First-principles data

gamma-TiCu by DFT-r2SCAN -> electronic DOS in a window of about ±0.2 eV centered on the Fermi energy 0.579 states/eV per atom, average electron speed at the Fermi level 3.781 10⁵ m/s
KLi3H8N4 (I-4) by DFT-PBEsol -> V/N 10.4 Å3/atom